Calculated properties

According to PBE, the (100) surface plane of monoclinic NiFe in C2/m, #12 (12.4-Å-thick slab) has a γ$_{surf}$ of 1.95 J m-2.